Cl on O's site in amorphous InGaZnO4 of low density (4.75 g/cm³), at an O site originally bonded to Ga at 1.82 Å, In at 2.06 Å, In at 2.11 Å by HISS (remark: a learned potential made the glass; not checked against measurements; one site in one model; a lower form of another sort isn't counted) → ΔE for filling V_O with ½Cl2 (q = 0 → +1, E_F = E_CBM, negative if favorable) -1.30 eV, ΔE for filling V_O with ½Cl2 (q = +2 → +1, E_F = E_CBM, negative if favorable) -2.14 eV